We ran GGA-PBEsol on an AlNb<sub>2</sub>C MAX phase(10-10) slab in #194 (t<sub>film</sub> = 13.4 Å) and found that its surface energy γ is 3.11 J m⁻². When the (100) surface of CaNiZnP2 in I-4m2 (5.8 Å film) is calculated with PET-OMat-S (machine-learned potential), the surface energy γ is 0.75 J m⁻². When the (11-20) surface of In2Ga2AlAs5 in R3m (6.2 Å film) is calculated with LDA (remark: doubtful: it includes the strain energy of another functional's geometry), the surface energy γ is 0.75 J m⁻². We ran MACE-MPA-0 (machine-learned potential) on a PdAg<sub>2</sub>O<sub>2</sub>(010) slab in #71 (t<sub>film</sub> = 4.6 Å) and found that its surface energy γ is 0.64 J m⁻². When the (11-20) surface of TiHfCN in R-3m (6.3 Å film) is calculated with GGA-PBEsol, the surface energy γ is 3.37 J m⁻². We ran AM05 on an ordered CdS<sub>0.75</sub>Se<sub>0.25</sub>(11-20) slab in #156 (t<sub>film</sub> = 8.5 Å) (remark: doubtful: it includes the strain energy of another functional's geometry) and found that its surface energy γ is 0.31 J m⁻². When a Zn<sub>6</sub>TeS<sub>2</sub>Se<sub>3</sub>(100) slab in #5 (t<sub>film</sub> = 6.0 Å) is calculated with GGA-PBEsol, the surface energy γ is 0.48 J m⁻². We ran LDA on a L12 Pt<sub>3</sub>Pd(111) slab (t<sub>film</sub> = 11.4 Å) (remark: doubtful: it includes the strain energy of another functional's geometry) and found that its surface energy γ is 2.04 J m⁻². We ran r²SCAN on a GaInScN<sub>3</sub>(11-20) slab in #156 (t<sub>film</sub> = 4.8 Å) (remark: doubtful: it includes the strain energy of another functional's geometry) and found that its surface energy γ is 2.34 J m⁻². When an AlNi<sub>2</sub>Y<sub>2</sub>(100) slab in #71 (t<sub>film</sub> = 6.2 Å) is calculated with AM05, the surface energy γ is 1.67 J m⁻². We ran GGA-PBEsol on the (110) surface of HfZrNbN3 in I4mm (4.5 Å film) and found that its surface energy γ is 1.56 J m⁻². We ran GGA-PBE on the (100) surface of NbVO5 in Pmn21 (7.4 Å film) and found that its surface energy γ is 0.36 J m⁻². We ran PET-OMAD-S (machine-learned potential) on a rock-salt YSe(001) slab (t<sub>film</sub> = 14.2 Å) and found that its surface energy γ is 0.49 J m⁻². When an AlScO<sub>3</sub>(11-20) slab in #161 (t<sub>film</sub> = 7.6 Å) is calculated with SevenNet-0 (machine-learned potential), the surface energy γ is 1.38 J m⁻². When the (11-20) surface of AuCuSn2 in P-3m1 (6.5 Å film) is calculated with PET-OMat-S (machine-learned potential), the surface energy γ is 0.68 J m⁻². When the (11-20) surface of akimotoite (MgSiO<sub>3</sub>) (t<sub>film</sub> = 9.4 Å) is calculated with GGA-PBEsol (remark: doubtful: it includes the strain energy of another functional's geometry), the surface energy γ is 1.51 J m⁻².